First-principles data

a shorted capacitor of polar (Pca21) Hf0.5Zr0.5O2 (001) between W(110) electrodes, 8 cation planes thick, ordered alloy, bcc W strained to fit the film, abrupt single-domain model, polarization counted from cubic fluorite, with Ta in place of all the outermost cations and 1/2 O added for each outermost cation at its top interface by RPBE on r²SCAN+rVV10 geometries (remark: not checked against measurements) => difference in electron barrier height averaged over both contacts (upward minus downward polarisation) -0.55 eV, areal energy difference ΔE/A (polarised up minus polarised down) -0.16 J m⁻²